{"compound": "interstitial H in non-crystalline Ga-Zn oxide of metal ratio Ga:Zn = 2:1", "method": "HSE06", "remark": "a learned potential made the glass; the activation energy is too high, to judge by measurements", "sample-to-sample standard deviation of the long-range migration barrier out of the deepest site, charge state +1 [eV]": 0.15}
{"compound": "V_O in amorphous In-Ga-Zn-O (In:Ga:Zn = 2:1:2 at. ratio)", "method": "HISS", "remark": "a learned potential made the glass; not checked against measurements", "sample-to-sample standard deviation of the long-range migration barrier out of the deepest site, charge state +2 [eV]": 0.14}